Simulation summary

Formula; Space group; Functional; Formation energy from the elements [eV/atom]
La3Ni2Rh6Pt; R-3m; DFT-r2SCAN; -0.62
K5Pb2F13; C2/m; DFT-r2SCAN; -2.67